Within DFT (r2SCAN), RbCl2 (I4/mmm) (on the lattice of CsCl2) is found to have an average nearest-neighbor distance ⟨dNN⟩ of 2.711 Å and a mean distance d_avg of the 9 nearest atoms from the Rb site of 3.680 Å. tritin tetroxide (Pbam) (lattice fixed to that of Pb₃O₄) was studied in DFT (r2SCAN), where its average nearest-neighbor distance ⟨dNN⟩ equals 2.137 Å and its mean distance d_avg of the 6 nearest atoms from the Sn site equals 2.488 Å.